{"compound": "amorphous ternary oxide containing indium and zinc in a mole ratio of 1 to 3", "system": "H atom (of a hydroxyl; nearest O at 0.972 and 2.09 Å; its O has Zn at 2.00 Å (which has 4 O), Zn at 2.08 Å (4 O), Zn at 2.10 Å (4 O)) at interstitial H (charge -1; as a hydroxyl; nearest metals In at 2.5 Å, Zn at 2.5 Å, Zn at 2.6 Å, Zn at 2.6 Å and Zn at 2.7 Å)", "method": "HSE06 on r2SCAN geometries", "remark": "such values missed their lab check, which had only other elements; a learned potential made the glass; it may ionize in a larger cell; metals trap two of the electrons, and in HSE06 such forms are almost never as stable as charge +1; includes a lasting rearrangement of the glass", "²H quadrupole coupling constant C_Q [MHz]": 0.273, "EFG tensor asymmetry": 0.05}